Within r2SCAN shifted to the HSE06 gap, NaGaWO5 (sodium gallium tungsten oxide) (C2/c) is found to have a direct optical absorption onset E_onset at 1 μm⁻¹ of 4.32 eV, a calculated excess of the optical onset over the energy gap of 0.43 eV, a direct optical absorption onset E_onset at 10 μm⁻¹ of 4.74 eV, a direct optical absorption coefficient α at λ = 589 nm of 0.00 per μm and a theoretical maximum power conversion efficiency of a 0.5 μm thick solar cell from direct absorption of 0.0 %. Within r2SCAN, BBaBiO4 (C2/m) is found to have an energy offset between the first and second valence bands of 0.10 eV. Li3CuTe2 (lithium copper telluride) (Ibam) was studied in r2SCAN, where its m*h,a equals 0.61 m_e, its m*h,∥c equals 0.84 m_e and its m*h,b equals 1.0 m_e. Within r2SCAN+rVV10 shifted to the HSE06 gap, Cs2KCd2Br7 (cesium potassium cadmium bromide) (I4/mmm) is found to have a refractive index in the long-wavelength limit of 1.83, a high-frequency relative permittivity of 3.35, a refractive index at 589 nm of 1.89, a birefringence Δn at long wavelengths of 0.006, a birefringence at 589 nm of 0.004 and an Abbe number (νd) of 18. the Pd-Cu-Au compound PdCuAu (I4mm) was studied in r2SCAN, where its real part of the dielectric function at 633 nm equals -9.2 and its imaginary dielectric function ε2(633 nm) equals 16. Within r2SCAN, CaPtSb (Pnma) is found to have an elastic modulus c44 of 50.9 GPa, an elastic modulus c55 of 41.1 GPa and an elastic modulus c66 of 31.2 GPa. C2F4O4P4S4 (P2/c) was studied in HSE06, where its calculated band gap equals 5.0 eV. Within r2SCAN, Pt6Sn2B (C2/m) is found to have a (ρλ)_max (worst transport axis) of 28.9 ×10⁻¹⁶ Ω m². LaY4S5 (lanthanum yttrium sulfide) (Immm) was studied in r2SCAN, where its plasma frequency ωp equals 5.80 eV, its RMS Fermi velocity equals 7.81 ×10⁵ m/s, its interconnect figure of merit ρλ equals 12.4 ×10⁻¹⁶ Ω m², its lowest plasma frequency ωp equals 5.37 eV, its maximum Drude plasma frequency equals 6.19 eV and its resistivity–mean free path product along the best axis equals 10.9 ×10⁻¹⁶ Ω m². C3NSe3Y8 (R-3m) was studied in r2SCAN, where its EFG Vzz (Se) equals -4.19 ×10²¹ V/m² and its asymmetry parameter of the electric field gradient at Se equals 0.49. La2AuGaSe5 (lanthanum gold gallium selenide) (Cmc21) was studied in r2SCAN+rVV10, where its G equals 20.8 GPa, its Young modulus equals 55.6 GPa, its Poisson's ratio σ equals 0.34, its ρ equals 6.90 g/cm3, its bulk modulus (K) equals 52.7 GPa and its universal anisotropy index A^U equals 1.0. Within r2SCAN, Ag5Mg3F12 (silver magnesium fluoride) (P-62m) (remark: metallic, and in good metals electrons carry most of the heat) is found to have a Pugh ratio (K/G) of 3.51, a longitudinal sound velocity of 4.44 km/s, a shear wave velocity of 2.02 km/s, a Debye sound velocity vD of 2.27 km/s, a TD of 289 K and a minimum lattice thermal conductivity of 0.86 W/m-K. CuCrV4O12 (C2) was studied in HSE06, where its calculated band gap equals 1.4 eV. Within r2SCAN, the 193Ir Mössbauer spectrum of Yb2IrGe2 (ytterbium iridium germanide) (C2/m) is found to have a chemical isomer shift of Ir relative to iridium metal of 0.54 mm/s. Zr3Au2Al (P4/mmm) was studied in r2SCAN, where its plasma frequency ωp equals 5.11 eV, its RMS Fermi velocity equals 5.11 ×10⁵ m/s, its interconnect figure of merit ρλ equals 10.6 ×10⁻¹⁶ Ω m², its lowest plasma frequency ωp equals 3.44 eV, its maximum Drude plasma frequency equals 5.77 eV and its resistivity–mean free path product along the best axis equals 7.95 ×10⁻¹⁶ Ω m². CeZrTaN3 (cerium zirconium tantalum nitride) (P21/m) was studied in r2SCAN, where its PDOS(EF) of cerium 5d orbitals per eV per atom of Ce equals 0.14, its PDOS(EF) of cerium 4f orbitals per eV per atom of Ce equals 0.87, its PDOS(EF) of zirconium 4d orbitals per eV per atom of Zr equals 0.24, its PDOS(EF) of tantalum 5d orbitals per eV per atom of Ta equals 0.45 and its PDOS(EF) of nitrogen 2p orbitals per eV per atom of N equals 0.038. Tl2U3Te6 (thallium uranium telluride) (C2/m) was studied in r2SCAN+rVV10, where its average Bader volume of Tl equals 32.6 Å^3, its average Bader volume of U equals 23.8 Å^3 and its average Bader volume of Te equals 45.0 Å^3. the Rh-Bi compound RhBi (Pnma) was studied in r2SCAN, where its Bader partial charge averaged over Rh sites equals -0.43 e and its Bader partial charge averaged over Bi sites equals 0.43 e. Within r2SCAN+U, O2SbV (C2/m) is found to have an absorption cross section per particle volume (C_abs/V) for a small sphere immersed in water, 400 to 700 nm of 25 μm²/μm³ and an absorption cross section per particle volume (C_abs/V) for a small sphere immersed in water, 700 to 1350 nm of 2.4 μm²/μm³. Within r2SCAN, the Fe-Pd-Cu compound FePd7Cu4 (P-3m1) is found to have an EFG Vzz (Fe) of -2.22 ×10²¹ V/m² and an asymmetry parameter of the electric field gradient at Fe of 0.00. the Hf-Pd-Au-Al compound Hf3Pd2AuAl3 (P-62m) was studied in r2SCAN, where its imaginary part of the dielectric constant due to interband transitions at 3 eV equals 13 and its imaginary part of the dielectric constant due to interband transitions at 5 eV equals 11. Within HSE06, Cs2TlInBr6 (cesium thallium indium bromide) (Fm-3m) is found to have a calculated band gap of 2.3 eV. Within r2SCAN, CaEu2IrO6 (calcium europium iridium oxide) (P21/c) is found to have a PDOS(EF) of calcium 3d orbitals per eV per atom of Ca of 0.059, a PDOS(EF) of europium 5d orbitals per eV per atom of Eu of 0.067, a PDOS(EF) of europium 4f orbitals per eV per atom of Eu of 2.13, a PDOS(EF) of iridium 5d orbitals per eV per atom of Ir of 1.36 and a PDOS(EF) of oxygen 2p orbitals per eV per atom of O of 0.17. Within r2SCAN, ordered PdSn0.25Si0.75 (Pm) is found to have a real part of the dielectric function at 633 nm of 3.3 and an imaginary dielectric function ε2(633 nm) of 21.